Calculated properties

formula & space group & system & method & remark & E$_{form}$ [eV] \\
\hline
TiTaRu$_2$ & P4/mmm & neutral Ta-on-Ru antisite, 32-atom cell, chemical potentials of the pure elements & GGA-PBEsol & - & 0.4 \\
Si$_2$CGe & R3m & neutral Ge-on-C antisite, 28-atom cell, chemical potentials of the pure elements & MACE-MPA-0 (machine-learned potential) & - & 0.2 \\
SnGe$_3$ & R3m & neutral Sn-on-Ge antisite (next to 3 Ge and 1 Sn), 28-atom cell, Sn-rich growth conditions & GGA-PBEsol & - & 0.0 \\
Si$_3$Ge$_5$ & Pmm2 & neutral Si vacancy (next to 3 Ge and 1 Si), biaxially strained by +0.75% in the (100) plane ({110} in cubic notation), cell of 32 atoms, germanium-rich conditions & PET-OMAD-S (machine-learned potential) & - & 2.6 \\
2H-molybdenum diselenide & P6$_3$/mmc & neutral Li interstitial, 24-atom cell, Se-rich growth conditions & GGA-PBEsol & doubtful: it includes the strain energy of another functional's geometry & 0.0 \\
SnGeTe$_2$ & Pm & neutral Te-on-Ge antisite (site 1 of 2), 24-atom cell, chemical potentials of the pure elements & SCAN & doubtful: it includes the strain energy of another functional's geometry & 0.9 \\
rutile germanium dioxide & P4$_2$/mnm & neutral O vacancy, 24-atom cell, Ge-rich growth conditions & SevenNet-0+D3(BJ) (machine-learned potential) & - & 2.4 \\
NaLiNb2O6 & R3 & neutral Li vacancy, 40-atom cell, from the pure elements & LDA & - & 5.3 \\
WMo$_3$S$_6$Se$_2$ & Cm & neutral S vacancy (site 3 of 6), 24-atom cell, chemical potentials of the pure elements & optB88-vdW & - & 3.3 \\
In3GaAl2Sb6 & P-4m2 & neutral Al vacancy, 24-atom cell, from the pure elements & GGA-PBE & - & 2.3 \\
Zn4SSeTe2 & P3m1 & neutral S-on-Te antisite (site 2 of 2), 32-atom cell, from the pure elements & PET-MAD-S 1.6 (machine-learned potential) & - & -0.8 \\
HfZrTi$_2$Se$_8$ & Pm & neutral Se vacancy (site 4 of 8), 24-atom cell, chemical potentials of the pure elements & MACE-MPA-0+D3(BJ) (machine-learned potential) & - & 2.5 \\